DFT results

aqueous cleavage of the Si-O bond of Si(OH)3-OPO(OH)2 (a cluster model of phosphosilicate glass) by HF2⁻ with NH4⁺, microsolvated by 3 additional H2O, c(preassociated etchant) = 1 mol/L, associative path / ωB97M-V/SMD//B3LYP-D4 (remark: this method missed its lab check; the change with temperature is unreliable) / ΔG‡ at 80 °C (maximum rise in G from the reactants or any prior minimum) 34.3 kJ mol⁻¹ / common logarithm of the transition-state theory (TST) rate per bond per second with 1 molar pre-associated etchant at 80 °C 7.8